First-principles data

PBE gives Ru3Pt2 (P-3m1) a volume of 17 Å³ per atom.